Computed values

Calculations on HfCuGa (P63/mmc) with r²SCAN+rVV10 yield a formation enthalpy of -0.43 eV per atom.

Calculations on AlSbO3 (P21/c) with r²SCAN yield a κL along a at 300 K (BTE, r2SCAN) of 4.60 W m-1 K-1, a component of the lattice thermal conductivity tensor along b at 300 K (DFT-r2SCAN, BTE) of 5.16 W m-1 K-1, a lattice thermal conductivity κL in the c direction at 300 K from the phonon BTE with the r2SCAN functional of 3.75 W m-1 K-1, a phonon mean free path at which the normalized cumulative κL reaches 0.5 (BTE with r2SCAN, T = 300 K) of 26.4 nm, an isotopically pure average lattice thermal conductivity at 300 K (r2SCAN, BTE) of 4.52 W m-1 K-1 and a four-phonon scattering fraction for heat-carrying modes at 300 K from the Boltzmann transport equation with r2SCAN of 8.4 %.

Calculations on α-zinc orthosilicate with HSE06 yield a calculated minimum direct band gap of 4.83 eV. Experimentally, it has a band gap of 5.4 eV (willemite).

With r²SCAN+U, we obtain for MgFeVMo3O14 (P21) (remark: without scattering by spins) a κL along a at 300 K (BTE, r2SCAN+U) of 1.00 W m-1 K-1, a r2SCAN+U phonon thermal conductivity in the b direction at 300 K from the Boltzmann transport equation of 1.29 W m-1 K-1, a lattice thermal conductivity along the c axis at 300 K (BTE, r2SCAN+U) of 0.95 W m-1 K-1, a largest eigenvalue of κ_lat (r2SCAN+U, phonon BTE, T = 300 K) of 1.29 W m-1 K-1 and an average κL at 300 K without isotope scattering (r2SCAN+U, phonon BTE) of 1.13 W m-1 K-1.

With Boltzmann equation in r²SCAN+U, we obtain for antiferrodistortive strontium titanium oxide (temperature: 300) a mean phonon thermal conductivity κph at 300 K calculated using r2SCAN with a Hubbard U correction of 5.91 W m-1 K-1, a lowest directional κL at 300 K (r2SCAN+U, phonon BTE) of 5.80 W m-1 K-1, a lattice thermal conductivity anisotropy κ_max/κ_min at 300 K (r2SCAN+U, BTE) of 1.05, an average phonon linewidth-to-frequency ratio at 300 K from the Boltzmann transport equation with r2SCAN+U of 5.06 % and a proportion of κ_lat due to intermode phonon tunnelling at 300 K (Boltzmann transport, r²SCAN+U) of 19.46 %. In the lab, SrTiO3 (cubic, Pm-3m) shows a thermal conductivity of 11.2 W/(m K) (single crystal, 300 K).

Calculations on Cu2MoO5 (C2/m) with HSE06 yield a calculated band gap of 3.18 eV.

With r²SCAN, we obtain for Zn3Mo2O9 (P21/m) a mass per unit volume of 4.31 g/cm³, an energy above the lowest-energy combination of other phases of 8 meV atom⁻¹ and a cohesive energy (E_coh) of 4.87 eV per atom.

Calculations on Ho5CuS4 (C2/m) (temperature: 300, mass of: S, mass: 126.0) with Boltzmann equation in the hybrid HSE06, with S's mass set to 126 (remark: without scattering by electrons; metallic, and in good metals electrons carry most of the heat; the lattice part leaves out scattering by electrons, so may be too high) yield a lattice thermal conductivity along the b axis at 300 K from the Boltzmann transport equation in HSE06 with the atomic mass of one element changed of 8.66 W m-1 K-1 and a κ_lat,c (300 K, BTE, HSE06, mass substitution on one element) of 7.33 W m-1 K-1.

Calculations on HfGeTe3 (Pnma) with r²SCAN+rVV10 yield a mass per unit volume of 6.65 g/cm³, an energy above the lowest-energy combination of other phases of 40 meV atom⁻¹ and a cohesive energy (E_coh) of 4.23 eV per atom.

Calculations on TiNb4In (Cmmm) with r²SCAN yield a K0 of 145 GPa.

Calculations on K2SiN2 (Ibam) with r²SCAN yield a shear modulus of 21 GPa and an E of 56 GPa.

Calculations on K2Si2S5 (C2/c) with r²SCAN+rVV10 yield a K0 of 20 GPa.

Calculations on Cs2TeS2 (Cmc21) with r²SCAN+rVV10 yield a maximum electromechanical coupling coefficient k_t² of 6.8 %, a maximum longitudinal piezoelectric strain coefficient of 14.7 pC/N, an e33,max of 0.41 C/m2, a maximum effective transverse piezoelectric coefficient e31,f of 0.17 C/m2, a maximum longitudinal piezoelectric voltage coefficient of 177.8 mV m/N and a maximum piezoelectric energy-harvesting FOM (e31,f)²/(ε_0ε_r) of 0.4 GPa.

Calculations on a Cu3AsTe4(102) slab (I-42m) with r²SCAN yield a work function of 5.13 eV.

With r²SCAN, we obtain for Mn5As4 (Cmc21) an atomic volume of 17.3 Å3/atom.

Calculations on Sc4GeS2 (Pnma) with r²SCAN yield a mass per unit volume of 3.96 g/cm³, an energy above the lowest-energy combination of other phases of 25 meV atom⁻¹, a cohesive energy (E_coh) of 5.24 eV per atom and a Fermi-level density of states of 0.54 per eV per atom.